First-principles data

According to optB88-vdW, N substituting for O (next to 2 Ir) in Ba3CaIr2O9 in P-3m1 (11.1% N) has a density of states within about 0.4 eV of the Fermi level of 0.291 states/eV per atom, a net spin moment of the cell of 0.000 μB and a largest spin moment on one atom of 0.000 μB.
At the r²SCAN+rVV10 level, an ultrathin sheet of InSbGeTe₄ in R3m (1L) (remark: doubtful) shows an electron affinity of 4.97 eV.
According to N12, ordered Cd₀.₈Hg₀.₂O (001) in I4/m (slab thickness = 9.4 Å) (remark: doubtful: the average over energy may be far from the value at the Fermi level itself, and can even change the other way) has a density of states within about 0.2 eV of the Fermi level of 0.323 states/eV per atom.
According to HSE06+D3, InGaSeTe in P3m1 has a theoretical band gap of 0.72 eV.
At the SG4 level, substitutional phosphorus on the sulfur site (P_{S}) (site 2 of 4) in Mo₃SnS₄Se₄ in P3m1 (site fraction 1/12) shows a density of states within about 0.4 eV of the Fermi level of 0.213 states/eV per atom.
At the PBEsol level, LaRhGa₄Si₂ in P4/mmm shows a density of states within about 0.4 eV of the Fermi level of 0.362 states/eV per atom, a shear modulus (Hill average) of 37.78 GPa, a Young's modulus (Hill average) of 100.9 GPa, an elastic constant C11 of 145.5 GPa, an elastic constant C12 of 79.04 GPa and an elastic constant C13 of 80.46 GPa.
According to SevenNet-l3i5 (machine-learned potential), SrAg₂Zn in R3m has a shear modulus (Hill average) of 12.91 GPa, a Young's modulus (Hill average) of 35.30 GPa, an elastic constant C11 of 78.49 GPa, an elastic constant C12 of 49.48 GPa, an elastic constant C13 of 28.31 GPa and an elastic constant C33 of 51.06 GPa.
According to r²SCAN, LaPd in Pnma has a density of states within about 0.4 eV of the Fermi level of 0.716 states/eV per atom.
At the PET-OMat-S (machine-learned potential) level, Cd substituting for Au in AuCu in Pmma (1 in 16) shows a substitution energy of 0.13 eV.
At the HSE06 level, a neutral gallium-on-phosphorus antisite defect (Ga_{P}) (next to 4 Ga) in InGa₄P₄Sb in Imm2 (30-atom host supercell) (remark: doubtful: the moment doesn't fit the electron count, so bands are partly filled on this k-mesh) shows a theoretical widest gap near the Fermi level of 0.650 eV, a theoretical gap between filled and empty levels of 0.000 eV, a net spin moment of the cell of 1 μB and a largest spin moment on one atom of 0.093 μB.
According to HSE06, As substituting for P in H2MnPCO6 in C2/m (1 in 4) has a theoretical widest gap near the Fermi level of 4.362 eV, a theoretical gap between filled and empty levels of 4.362 eV, a net spin moment of the cell of 20 μB and a largest spin moment on one atom of 4.470 μB.
At the PBEsol level, Ta₇Ir₆ in R3̄m shows a formation energy of -0.51 eV per atom.